DFT results

Crystal; Symmetry; Case; Theory; Remark; Result
L12 TiAl3; -; -0.5% uniaxial strain along [110]; PBEsol+DMFT; -; "largest long-lived d-shell local moment in the paramagnetic state 0.177 μB; largest equal-time local magnetic moment of any d shell 1.656 μB; mass enhancement m*/m 1.131"
rhombohedral VAlO2; No. 166; -; r2SCAN+D3(BJ); doubtful: the cells may be in different spin or electronic states, so their differences needn't come from the stated change; volume per atom 10.3 Å³ per atom
orthorhombic CaCu2GeS4; No. 23; -; PBEsol+D3(BJ); doubtful: it includes the strain energy of another functional's geometry; formation energy per atom -0.83 eV/atom
orthorhombic TaNbAsP; No. 25; -3% biaxial strain in the (001) plane; SCAN; -; DOS within ~0.2 eV of EF 0.135 states/eV per atom
ZnAlSbTe; R3m; -; HSE06; -; computed electronic band gap 1.99 eV
trigonal Nb2C; No. 164; -3.6% uniaxial strain along [0001]; HSE06; -; volume per atom 13.6 Å³ per atom
rhombohedral CuNO3; No. 167; -; PBEsol; -; me* 1.39 m₀
Cs2Ag2Si3C; Pmm2; -; r2SCAN; -; me* 0.47 m₀